Task: estimate the r²SCAN result for BaHfN$_2$ (P4/nmm, No. 129) (at a temperature of 600 K).
Answer: cubic anharmonic force as a percentage of the harmonic force at classical thermal displacements 20, four-phonon scattering as a percentage of all scattering of heat-carrying phonons 18 and off-diagonal contribution to lattice thermal conductivity in percent 9

Q: What does r²SCAN+U give for K2MnNb6Cl18 (R-3) (at 300 K)?
A: The cubic anharmonic force as a percentage of the harmonic force at classical thermal displacements is 16, the four-phonon scattering as a percentage of all scattering of heat-carrying phonons is 19 and the off-diagonal contribution to lattice thermal conductivity in percent is 28.

Task: estimate the r²SCAN result for ErFO$_3$Se (P2$_1$/c, No. 14) (at a temperature of 300 K).
Answer: cubic anharmonic force as a percentage of the harmonic force at classical thermal displacements 15, four-phonon scattering as a percentage of all scattering of heat-carrying phonons 6 and off-diagonal contribution to lattice thermal conductivity in percent 10

Q: What does r²SCAN+rVV10 give for ClHfN (R$\bar{3}$m, No. 166) (at a temperature of 600 K)?
A: The cubic anharmonic force as a percentage of the harmonic force at classical thermal displacements is 17, the four-phonon scattering as a percentage of all scattering of heat-carrying phonons is 10 and the off-diagonal contribution to lattice thermal conductivity in percent is 2.

Q: What does r²SCAN+rVV10 give for AgInGa4Te8 (C2) (at 600 K)?
A: The cubic anharmonic force as a percentage of the harmonic force at classical thermal displacements is 28, the four-phonon scattering as a percentage of all scattering of heat-carrying phonons is 21 and the off-diagonal contribution to lattice thermal conductivity in percent is 9.

Task: estimate the r²SCAN result for otavite (CCdO$_3$) (R$\bar{3}$c, No. 167) (at a temperature of 300 K).
Answer: cubic anharmonic force as a percentage of the harmonic force at classical thermal displacements 14, four-phonon scattering as a percentage of all scattering of heat-carrying phonons 17 and off-diagonal contribution to lattice thermal conductivity in percent 7

Q: What does r²SCAN give for Cu2FeSnSe4 (I-42m) (at 300 K)?
A: The cubic anharmonic force as a percentage of the harmonic force at classical thermal displacements is 23, the four-phonon scattering as a percentage of all scattering of heat-carrying phonons is 16 and the off-diagonal contribution to lattice thermal conductivity in percent is 2.

Task: estimate the r²SCAN result for AsLa$_2$O$_2$PPd$_2$ (P4mm, No. 99) (at a temperature of 300 K).
Answer: cubic anharmonic force as a percentage of the harmonic force at classical thermal displacements 21, four-phonon scattering as a percentage of all scattering of heat-carrying phonons 17 and off-diagonal contribution to lattice thermal conductivity in percent 4

Q: What does r²SCAN give for trippkeite (As$_2$CuO$_4$) (at a temperature of 300 K)?
A: The cubic anharmonic force as a percentage of the harmonic force at classical thermal displacements is 16, the four-phonon scattering as a percentage of all scattering of heat-carrying phonons is 31 and the off-diagonal contribution to lattice thermal conductivity in percent is 16.

Q: What does r²SCAN give for CaMn$_2$NP (Cmcm, No. 63) (at a temperature of 600 K)?
A: The cubic anharmonic force as a percentage of the harmonic force at classical thermal displacements is 24, the four-phonon scattering as a percentage of all scattering of heat-carrying phonons is 7 and the off-diagonal contribution to lattice thermal conductivity in percent is 5.

Task: estimate the r²SCAN result for La3BeInS7 (P63) (at 600 K).
Answer: cubic anharmonic force as a percentage of the harmonic force at classical thermal displacements 26, four-phonon scattering as a percentage of all scattering of heat-carrying phonons 9 and off-diagonal contribution to lattice thermal conductivity in percent 29

Task: estimate the r²SCAN+rVV10 result for Se$_2$W (P6$_3$mc, No. 186) (at a temperature of 600 K).
Answer: cubic anharmonic force as a percentage of the harmonic force at classical thermal displacements 17, four-phonon scattering as a percentage of all scattering of heat-carrying phonons 4 and off-diagonal contribution to lattice thermal conductivity in percent 0.00